Calculated properties

the reaction N2H4* → 2 NH2* on Mo(110) precovered with 7.1 NH per nm², 1.12 nm² cell | rev-vdW-DF2 (remark: this method missed its lab check on clean surfaces' barriers; the layer has a lower arrangement that the search missed; the search may have missed a lower arrangement of the layer; any barrier to entering the layer is left out) | transition-state energy relative to the gas-phase reactant -0.77 eV
bond cleavage in HCOOH* yielding CHOH* and O* on the (0001) facet of Ru after preadsorption of 1.9 C5H4Et per nm², 1.59 nm² cell | RPBE//rev-vdW-DF2 (remark: any barrier to entering the layer is left out) | transition-state energy relative to the gas-phase reactant 1.31 eV
MoOBr4(ads) → MoBr4(ads) + O(ads) on Si-terminated tetragonal MoSi2(112) | RPBE//rev-vdW-DF2 (remark: a lower path, on which other bonds change too, may exist; only an estimate, as no saddle converged) | transition-state energy relative to the gas-phase reactant -1.24 eV
reaction Rh(acac)3* → Rh(CH3C(O)CHC(CH2)O)(acac)2* + H* on Rh(111) precovered with 2.5 CH3 per nm², 1.57 nm² cell, acac: acetylacetonate | RPBE//rev-vdW-DF2 (remark: the search may have missed a lower arrangement of the layer; any barrier to entering the layer is left out) | transition-state energy relative to the gas-phase reactant 1.86 eV
reaction Ni(iPr-amd)2* → Ni(CH3CH(CH3)NC(CH2)NCH(CH3)CH3)(iPr-amd)* + H* on Ni/Si-terminated NiSi(111) precovered with 2.6 Si per nm², 1.54 nm² cell, iPr-amd: N,N'-diisopropylacetamidinate | r²SCAN+rVV10//rev-vdW-DF2 (remark: the same calculation in rev-vdW-DF2 missed its lab check on clean surfaces' barriers) | transition-state energy relative to the gas-phase reactant -1.05 eV
reaction Ir(acac)3* → Ir(CH3C(O)CC(CH3)O)(acac)2* + H* on Ir(111) precovered with 1.9 acac per nm², 1.61 nm² cell, acac: acetylacetonate | r²SCAN+rVV10//rev-vdW-DF2 (remark: the same calculation in rev-vdW-DF2 missed its lab check on clean surfaces' barriers; the barrier may be too high, as the path starts above the reactants' lowest state; any barrier to entering the layer is left out) | transition-state energy relative to the gas-phase reactant -0.95 eV
the reaction Ni(acac)2* → Ni(CH3C(O)CC(CH3)O)(acac)* + H* on Al/Ni-terminated NiAl(110) precovered with 1.8 acac per nm², 1.64 nm² cell, acac: acetylacetonate | RPBE//rev-vdW-DF2 | transition-state energy relative to the gas-phase reactant 2.84 eV
reaction Ti(C6H6)2* → Ti(cyclo[CCHCHCHCHCH])(C6H6)* + H* on Si-terminated C54-TiSi2(111) precovered with 15.4 Si per nm², 1.82 nm² cell | r²SCAN+rVV10//rev-vdW-DF2 (remark: the same calculation in rev-vdW-DF2 missed its lab check on clean surfaces' barriers; the barrier may be too high, as the path starts above the reactants' lowest state; the layer is metastable; the barrier may be too low, as DFT didn't follow the whole path) | transition-state energy relative to the gas-phase reactant -0.90 eV
reaction Cu(hfac)2* → Cu(hfac)* + hfac* on Al-terminated θ-CuAl2(001) precovered with 2.7 CH3 per nm², 1.83 nm² cell, hfac: hexafluoroacetylacetonate | rev-vdW-DF2 (remark: this method missed its lab check on clean surfaces' barriers; the saddle has no imaginary mode on a rigid slab; the surface itself rearranges) | transition-state energy relative to the gas-phase reactant -5.99 eV | ΔETS relative to the clean surface (gas-phase reference for both) -0.19 eV
reaction Al(acac)(CH3)2* → Al(acac)(CH3)* + CH3* on Al/Ir-terminated IrAl(110), acac: acetylacetonate | rev-vdW-DF2 (remark: this method missed its lab check) | transition-state energy relative to the gas-phase reactant -1.67 eV
reaction Co(acac)2* → Co(CH3C(O)CHC(CH2)O)(acac)* + H* on Al/Co-terminated CoAl(110), acac: acetylacetonate | RPBE//rev-vdW-DF2 (remark: the top lies below the separated reactants or products) | transition-state energy relative to the gas-phase reactant 0.43 eV
dissociation step *Co(CO)4 → *Co(CO)3 + *CO on the (0001) facet of Co | RPBE//rev-vdW-DF2 (remark: it probably has a faster way to split; further bonds break past the saddle) | transition-state energy relative to the gas-phase reactant -1.02 eV
the reaction SiH3CH3* → CH3* + SiH3* on Si-terminated ZrSi2(021) (axes c < a < b) | RPBE//rev-vdW-DF2 | transition-state energy relative to the gas-phase reactant 1.22 eV
TiI4* dissociation to TiI3* + I* on the TiN(100) surface exposing both N and Ti | r²SCAN+rVV10//rev-vdW-DF2 (remark: the same calculation in rev-vdW-DF2 missed its lab check; DFT didn't follow the whole path) | transition-state energy relative to the gas-phase reactant -2.60 eV